optB88-vdW//r2SCAN+rVV10 gives the reaction N-H* + EtI → N-C2H5* + HI (EtI = iodoethane) on a-Si₃N₄ with 4.3 NH₂/nm² and 4.3 NH/nm² (1.16 nm² of surface per supercell) (remark: not checked against measurements; its edge-sharing tetrahedra may be unusually reactive; one patch of a glass that a learned potential made; the slab has a lower form) a reaction energy including product desorption, relative to the separated reactants of 0.20 eV.
r2SCAN+rVV10 predicts that the reaction Co(C5H5)(CO)* → Co(C5H5)* + CO* (further dissociation; following CoCp(CO)2 → Co(C5H5)(CO)* + CO*; the grafted Co is bonded to three Ru of the surface) on clean (0001) surface of Ru (slab model with a 1.01 nm² lateral cell) (remark: not checked against measurements) has an energy of reaction of 0.29 eV.
r2SCAN+rVV10 predicts that the reaction O-H* + HfCp2Cl2 → O-Hf(C5H5)2Cl* + HCl (HfCp2Cl2 = dichlorobis(cyclopentadienyl)hafnium) at a full inhibitor layer of acetic acid (bound by AcOH + OH* → C2H3O2* + H2O; 3.4 per nm²), less one molecule per cell, on OH-terminated amorphous SiO₂ (4.1 OH nm⁻²) (1.45 nm² of surface per supercell) (remark: not checked against measurements; one patch of a glass that a learned potential made; the slab has a lower form) has a reaction energy with the products still adsorbed, referenced to the separated reactants of 0.09 eV.
HSE06-D3(BJ)//r2SCAN+rVV10 predicts that the reaction SiHCl(g) → SiHCl* (addition to dangling bonds; the Si atom bridges the two sites) at an atom of a step's edge and the lower terrace's nearest (bare C and bare Si) on H-covered 4H-SiC(0001) with bilayer steps, apart from the reacting sites (slab model with a 2.62 nm² lateral cell) (remark: not checked against measurements) has a reaction energy from separated reactants to product of -5.21 eV.
optB88-vdW//rev-vdW-DF2 predicts that CH₃N(C)CH₂CH₂NCH* dissociation into CH₃N(C)CH₂CH₂N* and CH* on the Al/Ni-terminated NiAl(110) surface (remark: not checked against measurements) has an energy change of the surface reaction, each species adsorbed on its own of -0.37 eV.
rev-vdW-DF2 predicts that the reaction Pt(CH₂)(CH₃)* → Pt(CH₃)* + CH₂* on Si-terminated PtSi(011) (axes b < a < c) (remark: this method puts whole depositions too far uphill) has an energy change of the surface reaction, each species adsorbed on its own of 0.00 eV.
optB88-vdW//rev-vdW-DF2 predicts that MoCl₅_ads → MoCl₄_ads + Cl_ads on silicon-terminated Mo₃Si(110) (remark: this method puts whole depositions too far uphill) has an energy change of the surface reaction, each species adsorbed on its own of -0.45 eV.
optB88-vdW//r2SCAN+rVV10 gives the reaction Hf(OtBu)4 → Hf(OtBu)3* + OtBu* (Hf(OtBu)4 = tetrakis(tert-butoxo)hafnium) at a full inhibitor layer of butanethiol (bound by BuSH → C4H9* + S* + ½ H2; 2.7 per nm²), less one molecule per cell, on bare tungsten(110) (1.48 nm² of surface per supercell) (remark: not checked against measurements; the inhibitors move aside, over an unknown barrier) a reaction energy with the products still adsorbed, referenced to the separated reactants of -0.55 eV.
RPBE//rev-vdW-DF2 gives the reaction AlH(N(CH3)2)2* → AlH(N(CH3)2)* + N(CH3)2* on Al/Sc-terminated Al3Sc(111) (remark: this method puts whole depositions too far uphill) an energy change of the surface reaction, each species adsorbed on its own of 0.37 eV.
RPBE//rev-vdW-DF2 gives Al(CH₃)₃I_ads → Al(CH₃)₃_ads + I_ads on aluminum-terminated Al₃Ta(110) (remark: this method puts whole depositions too far uphill) an energy change of the surface reaction, each species adsorbed on its own of -0.27 eV.
rev-vdW-DF2 gives the dissociation of adsorbed CH₃NH to adsorbed CH₃ and NH on Si-terminated TiSi(210) (lattice constants b < c < a) (remark: not checked against measurements) an energy change of the surface reaction, each species adsorbed on its own of -0.69 eV.
optB88-vdW//rev-vdW-DF2 predicts that the reaction SiH₂N(CH₃)₂(a) → SiHN(CH₃)₂(a) + H(a) on RhSi(011) in the MnP structure with Si termination (axes b < a < c) (remark: not checked against measurements) has an energy change of the surface reaction, each species adsorbed on its own of 0.02 eV.
r2SCAN+rVV10//rev-vdW-DF2 predicts that the reaction Mo(OH)* + H* → Mo* + H2O* on Si-terminated hexagonal MoSi2(10-11) (remark: this method puts whole depositions too far uphill) has an energy change of the surface reaction, each species adsorbed on its own of 1.85 eV.
r2SCAN+rVV10 predicts that the reaction C (second layer) + Ge (top layer) → C (top layer) + Ge (second layer) (direct exchange between the top two layers; the two bonded atoms swap places directly, with no adatom or vacancy to help) on hydrogen-covered germanium (001) 2×1 surface (slab model with a 2.56 nm² lateral cell) (remark: not checked against measurements) has an energy of reaction of -0.92 eV.
RPBE//rev-vdW-DF2 gives the reaction H2O* + Cl* → HCl* + OH* on Si-terminated NbSi2(10-12) (remark: not checked against measurements) an energy change of the surface reaction, each species adsorbed on its own of 0.32 eV.
HSE06-D3(BJ)//r2SCAN+rVV10 gives the reaction O-H* + HfCp(NMe2)3 → O-Hf(C5H5)(NMe2)2* + HNMe2 (HfCp(NMe2)3 = (cyclopentadienyl)tris(dimethylamido)hafnium) at a full inhibitor layer of butylamine (bound by BuNH2 + OH* → C4H10N* + H2O; 4.2 per nm²) on amorphous HfO2 with 6.7 OH per nm² (1.19 nm² cell) (remark: not checked against measurements; a surface atom is drawn up, over an unknown barrier; one patch of a glass that a learned potential made; the separated products may be too high) a reaction energy including product desorption, relative to the separated reactants of 1.74 eV.
r2SCAN+rVV10//rev-vdW-DF2 predicts that the reaction SiH4* → SiH3* + H* on Ni/Si-terminated NiSi(111) (remark: not checked against measurements) has an energy change of the surface reaction, each species adsorbed on its own of -1.43 eV.
HSE06-D3(BJ)//r2SCAN+rVV10 predicts that the reaction O-H* + Ru(EtCp)(NC4H4) → O-Ru(EtCp)* + pyrrole (Ru(EtCp)(NC4H4) = (ethylcyclopentadienyl)(pyrrolyl)ruthenium) on amorphous WO₃ surface bearing 4.1 OH groups per square nanometer, a model of the native oxide on W metal (1.46 nm² of surface per supercell) (remark: not checked against measurements; one patch of a glass that a learned potential made) has a reaction energy with the products still adsorbed, referenced to the separated reactants of -1.18 eV, a reaction energy including product desorption, relative to the separated reactants of -0.34 eV and a desorption energy of the gaseous by-product of 0.84 eV.
optB88-vdW//rev-vdW-DF2 gives the reaction CHNH2* → CNH2* + H* on Co(0001) (remark: not checked against measurements) an energy change of the surface reaction, each species adsorbed on its own of -0.61 eV.
RPBE//rev-vdW-DF2 gives the breakup of adsorbed SiOC(CF₃)(CHC(CF₃)(O)) into surface-bound hfac and one Si adatom on the iridium (111) surface (hfac: hexafluoroacetylacetonate) (remark: not checked against measurements) an energy change of the surface reaction, each species adsorbed on its own of 0.40 eV.
RPBE//rev-vdW-DF2 gives Mo(NH)(PF₃)₃* → Mo(PF₃)₃* + NH* on the Mo/N-terminated β-Mo₂N(001) surface (remark: this method puts whole depositions too far uphill) an energy change of the surface reaction, each species adsorbed on its own of -0.14 eV.
RPBE//rev-vdW-DF2 gives the reaction H2* + Cl* → HCl* + H* on Ru/Si-terminated CsCl-type RuSi(110) (remark: not checked against measurements) an energy change of the surface reaction, each species adsorbed on its own of 0.54 eV.
rev-vdW-DF2 gives the reaction CH3C(O)CHC(CH2)O* → CH3CCHC(CH2)O* + O* on Si-terminated NiSi2(111) (remark: not checked against measurements) an energy change of the surface reaction, each species adsorbed on its own of -0.01 eV.
RPBE//r2SCAN+rVV10 predicts that the reaction SiH2Cl* → SiHCl* + H* (decomposition of an adsorbed fragment; the group's H moves to a surface Si atom that is three or more bonds from its site, and its Si atom bonds to a surface Si atom that is two bonds from its site) at the two atoms of one dimer (Si-SiH2Cl and Si-Cl) on otherwise uncovered Si(001)-2×1 surface, one P atom buried just below the reacting site (slab model with a 2.36 nm² lateral cell) (remark: not checked against measurements; a bare dimer is flat rather than buckled in some state; its electronic state is in doubt) has an energy of reaction of -0.08 eV and a reaction energy to the product at the most stable site found of -1.01 eV.